First-principles data

Zr2Ta3Ru (P63/mmc) by r²SCAN -> elastic stiffness constant C11 284 GPa, elastic stiffness constant C12 115 GPa, elastic stiffness constant C13 128 GPa, elastic stiffness constant C33 300 GPa, elastic stiffness constant C44 64.6 GPa
Sb8Se3S9 (P-1) by r2SCAN+rVV10 -> elastic stiffness constant C45 0.1 GPa, elastic stiffness constant C46 0.0 GPa, elastic stiffness constant C56 0.1 GPa
NH4NaMnP2O7·3H2O (Cc) by r2SCAN+U -> elastic stiffness constant C11 95.2 GPa, elastic stiffness constant C12 28.6 GPa, elastic stiffness constant C13 31.6 GPa, elastic stiffness constant C22 70.4 GPa, elastic stiffness constant C23 28.6 GPa, elastic stiffness constant C33 87.1 GPa
BaAg2GeTeSe3 (P1) by r2SCAN+rVV10 -> elastic stiffness constant C44 16.1 GPa, elastic stiffness constant C55 14.0 GPa, elastic stiffness constant C66 16.7 GPa, elastic stiffness constant C14 -4.0 GPa, elastic stiffness constant C15 7.2 GPa, elastic stiffness constant C16 -6.5 GPa
Zn3N2 (Ia-3) by r²SCAN -> elastic stiffness constant C11 223 GPa, elastic stiffness constant C12 117 GPa, elastic stiffness constant C44 75.5 GPa
La4RhAu (P4/mcc) by r²SCAN -> elastic stiffness constant C11 67.3 GPa, elastic stiffness constant C12 61.0 GPa, elastic stiffness constant C13 34.7 GPa, elastic stiffness constant C33 60.8 GPa, elastic stiffness constant C44 6.8 GPa, elastic stiffness constant C66 6.7 GPa
Gd2Au (Pnma) by r²SCAN -> elastic stiffness constant C11 74.4 GPa, elastic stiffness constant C12 41.7 GPa, elastic stiffness constant C13 52.2 GPa, elastic stiffness constant C22 92.1 GPa, elastic stiffness constant C23 50.2 GPa, elastic stiffness constant C33 98.5 GPa
Ag2CuTaTe4 (P-42m) by r2SCAN+rVV10 -> elastic stiffness constant C11 49.3 GPa, elastic stiffness constant C12 13.5 GPa, elastic stiffness constant C13 16.0 GPa, elastic stiffness constant C33 53.0 GPa, elastic stiffness constant C44 14.2 GPa, elastic stiffness constant C66 9.0 GPa
ZrCuGa2 (P4/mmm) by r²SCAN -> elastic stiffness constant C11 194 GPa, elastic stiffness constant C12 86.9 GPa, elastic stiffness constant C13 79.6 GPa, elastic stiffness constant C33 217 GPa, elastic stiffness constant C44 84.9 GPa, elastic stiffness constant C66 74.9 GPa
Ca2RuIrSn4 (Amm2) by r²SCAN -> elastic stiffness constant C44 35.3 GPa, elastic stiffness constant C55 43.9 GPa, elastic stiffness constant C66 73.8 GPa
Sc4Ir5Zn (P4/mmm) by r²SCAN -> elastic stiffness constant C11 288 GPa, elastic stiffness constant C12 137 GPa, elastic stiffness constant C13 133 GPa, elastic stiffness constant C33 306 GPa, elastic stiffness constant C44 93.3 GPa, elastic stiffness constant C66 103 GPa
NbRuZn4 (F-43m) by r²SCAN -> elastic stiffness constant C11 298 GPa, elastic stiffness constant C12 105 GPa, elastic stiffness constant C44 73.5 GPa
SD-Li2PO2N by r²SCAN -> elastic stiffness constant C11 179 GPa, elastic stiffness constant C12 42.6 GPa, elastic stiffness constant C13 40.5 GPa, elastic stiffness constant C22 183 GPa, elastic stiffness constant C23 50.9 GPa, elastic stiffness constant C33 230 GPa
Sr9CaSi6 (I4/m) by r²SCAN -> elastic stiffness constant C16 -1.6 GPa
HoTi2Ga4 (I4/mmm) by r²SCAN -> elastic stiffness constant C11 200 GPa, elastic stiffness constant C12 82.8 GPa, elastic stiffness constant C13 51.1 GPa, elastic stiffness constant C33 173 GPa, elastic stiffness constant C44 48.9 GPa, elastic stiffness constant C66 100 GPa
SrCoP2O7 (P21/c) by r2SCAN+U -> elastic stiffness constant C11 129 GPa, elastic stiffness constant C12 55.5 GPa, elastic stiffness constant C13 44.5 GPa, elastic stiffness constant C22 142 GPa, elastic stiffness constant C23 42.2 GPa, elastic stiffness constant C33 103 GPa
Fe2IrPd2Pt2 (C2/m) by r²SCAN -> elastic stiffness constant C44 113 GPa, elastic stiffness constant C55 69.7 GPa, elastic stiffness constant C66 119 GPa, elastic stiffness constant C15 -21.6 GPa, elastic stiffness constant C25 13.6 GPa, elastic stiffness constant C35 26.4 GPa
post-perovskite NaZnF3 (Cmcm) by r²SCAN -> elastic stiffness constant C44 23.1 GPa, elastic stiffness constant C55 22.4 GPa, elastic stiffness constant C66 34.9 GPa
MnVWO6 (P-1) by r2SCAN+U -> elastic stiffness constant C11 284 GPa, elastic stiffness constant C12 118 GPa, elastic stiffness constant C13 67.4 GPa, elastic stiffness constant C22 256 GPa, elastic stiffness constant C23 64.6 GPa, elastic stiffness constant C33 147 GPa
Mn5Co6As (Immm) by r²SCAN -> elastic stiffness constant C44 144 GPa, elastic stiffness constant C55 82.1 GPa, elastic stiffness constant C66 147 GPa
β-CaB4O7 by r²SCAN -> elastic stiffness constant C11 286 GPa, elastic stiffness constant C12 59.8 GPa, elastic stiffness constant C13 44.5 GPa, elastic stiffness constant C22 340 GPa, elastic stiffness constant C23 43.3 GPa, elastic stiffness constant C33 384 GPa
BaGaN (C2/m) by r²SCAN -> elastic stiffness constant C44 30.2 GPa, elastic stiffness constant C55 34.4 GPa, elastic stiffness constant C66 31.8 GPa, elastic stiffness constant C15 14.2 GPa, elastic stiffness constant C25 -3.6 GPa, elastic stiffness constant C35 3.4 GPa
Bi4Se3S3 (Pmc21) by r2SCAN+rVV10 -> elastic stiffness constant C11 86.0 GPa, elastic stiffness constant C12 29.8 GPa, elastic stiffness constant C13 23.7 GPa, elastic stiffness constant C22 66.7 GPa, elastic stiffness constant C23 20.7 GPa, elastic stiffness constant C33 40.9 GPa
ZrSnS4 (Pmn21) by r2SCAN+rVV10 -> elastic stiffness constant C44 7.4 GPa, elastic stiffness constant C55 8.3 GPa, elastic stiffness constant C66 38.8 GPa